Task: estimate the r²SCAN result for BaNb7O9 (P4/mmm).
Answer: shear modulus 131 GPa and modulus of elasticity in tension 328 GPa

Q: What does r²SCAN give for GdNiIn5 (P4/mmm)?
A: The shear modulus is 30 GPa and the modulus of elasticity in tension is 78 GPa.

Q: What does r²SCAN give for Ti3Ag2 (I4/mmm)?
A: The shear modulus is 39 GPa and the modulus of elasticity in tension is 105 GPa.

Q: What does r²SCAN give for Sr2VCl6 (P2_1/c)?
A: The shear modulus is 14 GPa and the modulus of elasticity in tension is 37 GPa.

Q: What does r²SCAN give for dichromium boride (Cr2B) (I4/mcm)?
A: The shear modulus is 205 GPa and the modulus of elasticity in tension is 504 GPa.

Q: What does r2SCAN+rVV10 give for Sr2SeBr2 (P-3m1)?
A: The shear modulus is 12 GPa and the modulus of elasticity in tension is 31 GPa.

Q: What does r2SCAN+rVV10 give for ordered YTe0.2Se0.8 (R-3m)?
A: The shear modulus is 35 GPa and the modulus of elasticity in tension is 91 GPa.

Q: What does r2SCAN+rVV10 give for TiTaSe4 (P2/m)?
A: The shear modulus is 29 GPa and the modulus of elasticity in tension is 71 GPa.

Q: What does r²SCAN give for PdPt2Bi2 (R-3m)?
A: The shear modulus is 27 GPa and the modulus of elasticity in tension is 76 GPa.

Task: estimate the r2SCAN+U+rVV10 result for NiGeTeO6 (P-31c).
Answer: shear modulus 86 GPa and modulus of elasticity in tension 220 GPa

Q: What does r2SCAN+rVV10 give for LiRh2Sb (Fm-3m)?
A: The shear modulus is 62 GPa and the modulus of elasticity in tension is 166 GPa.

Q: What does r²SCAN give for Hf15ReO32 (P1)?
A: The shear modulus is 108 GPa and the modulus of elasticity in tension is 273 GPa.

Task: estimate the r²SCAN result for Ba3Sr2Ca4Mg3Si6O24 (P3).
Answer: shear modulus 66 GPa and modulus of elasticity in tension 166 GPa

Q: What does GGA-PBEsol give for Pt3SnBi5 (P31m)?
A: The shear modulus is 24 GPa and the modulus of elasticity in tension is 64 GPa.

Q: What does GGA-PBEsol give for NdVGe3 (P63/mmc)?
A: The shear modulus is 74 GPa and the modulus of elasticity in tension is 181 GPa.

Task: estimate the r²SCAN result for RuSi15N32 (R-3).
Answer: shear modulus 334 GPa and modulus of elasticity in tension 758 GPa